DFT results

Compound	Symmetry	Theory	Adsorption energy of atomic nitrogen at the GGA-RPBE level [eV]
CaSmGa(210) surface	Pnma	RPBE	-1.79
Sc5Sn(010) surface	Cmcm	RPBE	-3.10
CoRu7(0001) surface	P-6m2	RPBE	-0.95
Sc3CO2	C2/m	RPBE	-0.54